First-principles data

Crystal & Space group & Theory & Result \\
\hline
monoclinic AgAlSeS & Cc & DFT (r2SCAN) & Se rms displacement from equilibrium along a, ⟨u_a²⟩^(1/2), at 298 K 0.110 Å; RMS atomic displacement (Se, b axis, 298 K) 0.110 Å; rms thermal displacement of Se atoms parallel to c at 298 K 0.131 Å; S rms displacement from equilibrium along a, ⟨u_a²⟩^(1/2), at 298 K 0.111 Å; RMS atomic displacement (S, b axis, 298 K) 0.111 Å; rms thermal displacement of S atoms parallel to c at 298 K 0.102 Å \\
Cmc2$_{1}$ ZrGeTe$_{4}$(010) on I4mm Pb$_{2}$ZrTiO$_{6}$(100) [perovskite (110)] & - & r²SCAN+rVV10 & work of separation (WoS) 0.22 J m-2; shortest interfacial contact distance 2.95 Å; dipole potential step across the interface 0.25 eV \\